Compound; Symmetry; System; Theory; Remark; Result
gaseous Ru(allyl)(CO); -; name: (allyl)(carbonyl)ruthenium; ωB97X-D3(BJ); -; "Hirshfeld atomic charge of Ru 0.34 e; net charge on the allyl group from Hirshfeld population analysis -0.17 e; Hirshfeld charge on the CO ligand -0.17 e; Hirshfeld spin on Ru 1.00; Hirshfeld spin population on the allyl ligand 0.01; Hirshfeld N_α − N_β for the carbonyl ligand -0.01"
fragmentation of gaseous NbF2Cl2⁺ to NbFCl2⁺ and a neutral F atom; -; -; ωB97M-V//ωB97X-D3(BJ); not checked against measurements; 0 K dissociation energy 5.66 eV
amorphous In-Ga-Zn-O (In:Ga:Zn = 1:3:6); -; "O atom (bonded to 1 In, 2 Ga and 1 Zn; 3.17 Å from the defect) at an O vacancy holding one H (charge +1; as H on metal; the missing O was bonded to 1 Ga and 3 Zn; nearest metals Zn at 1.7 Å, Zn at 1.9 Å, Zn at 2.2 Å, Ga at 2.9 Å and Zn at 2.9 Å)"; r2SCAN; "such values missed their lab check; a learned potential made the glass"; "nuclear quadrupole coupling constant C_Q of ¹⁷O 3.63 MHz; η (EFG) 0.52"
monoclinic HfO2(001) on amorphous SiO2; -; "O atom (bonded to 3 Hf at 2.04 to 2.14 Å; 1.8 Å into the monoclinic HfO2 from the interface) in a stack"; PBEsol ΔSCF on HSE06 geometries; "atoms' shifts narrowly missed their lab check; one small model of the interface"; "O 1s binding energy shift with respect to the average peak position within the monoclinic HfO2 -0.09 eV; initial-state part of the O 1s shift (relative to the mean line inside the monoclinic HfO2) -0.18 eV; final-state (screening) part of the O 1s shift (relative to the mean line inside the monoclinic HfO2) 0.09 eV"
hydroxylated α-cristobalite SiO2(101) (4.9 single silanols/nm²); -; reaction O-H* + HfCl4 → O-HfCl3* + HCl, 1.63 nm² periodic slab model; HSE06-D3(BJ)//r²SCAN+rVV10; "r2SCAN+rVV10 missed its lab check on barriers; a higher saddle may lie on the way"; "barrier height measured from the adsorbed state 0.31 eV; transition-state level, with the zero of energy at the separated reactants -0.91 eV"
bilayer of α-In2Se3-type In2S3 (fourfold side down) in AbBcA BcCaB stacking; -; stacking listed bottom to top, anions in uppercase; HSE06 on r²SCAN+rVV10 geometries; "not checked against measurements; a layer's own planes slip at some shifts, so it may keep its form only by symmetry"; "E_v relative to the top-surface vacuum level (maximum at k = 0.25 × ΓM from Γ) -7.747 eV; proportion of the valence-band-edge state localised in layer 1 from the bottom 0.00 %; proportion of the valence-band-edge state localised in layer 2 from the bottom 100 %; CBM at Γ vs. vacuum (top surface) -7.325 eV; proportion of the conduction-band-edge state localised in layer 1 from the bottom 97 %; proportion of the conduction-band-edge state localised in layer 2 from the bottom 3 %"
a free-standing (100) film of 6 cation layers cut from polar orthorhombic (Pca21) ZrO2; -; polar axis c, with 2 HF taken up on each face per 26 Å² cell; one-shot HSE06 on r²SCAN+rVV10 orbitals and geometries; "not checked against measurements; sensitive to the arrangement of H; the k-mesh can miss a band edge"; electron affinity (EA) based on the bulk conduction band edge, averaged over the top and bottom surfaces 2.75 eV
zinc-blende SiGe; F-43m; Cd on Si's site, an ordered alloy, charge -2; r2SCAN; "such values missed their lab check; one k-point can split like atoms by about 0.3 eV"; mean initial-state Ge 2p binding energy shift of 4 atoms at 2.5 Å from the defect centre, relative to the pristine crystal -1.24 eV
Ti-site W at the (131) twin boundary in the C54 phase of TiSi2; -; replacing Ti at 1.3 Å from the GB plane, one solute per 0.73 nm² of boundary, axes chosen so that a < b < c; r2SCAN; not checked against measurements; segregation energy E_seg (zero: solute substituting in bulk TiSi2, negative: bound) 0.24 eV
nonpolar orthorhombic Pbcn polymorph of Hf0.5Zr0.5O2 at cation fractions of 12.5% Sc and 12.5% Ta; -; fully relaxed, single Hf12Zr12Sc4Ta4O64 SQS; r²SCAN+rVV10; not checked against measurements; energy relative to the polar orthorhombic Pca2_1 phase 52.8 meV per formula unit
an adlayer of chd on Ru(0001); -; 1.02 nm² cell, chd: 1,3-cyclohexadiene; RPBE//rev-vdW-DF2; "not checked against measurements; a forced packing, past saturation"; "adsorption energy per adsorbate averaged over the adlayer, 3.9 per square nanometre, negative if bound 0.54 eV; adsorption energy per adsorbate averaged over the adlayer, 4.9 per square nanometre, negative if bound 1.55 eV"
gas-phase ion-pair formation e⁻ + InO(OH) → InO⁺ (as loosely held pieces) + OH⁻ + e⁻; -; -; ωB97M-V//ωB97X-D3(BJ); not checked against measurements; 0 K thermochemical threshold energy 10.08 eV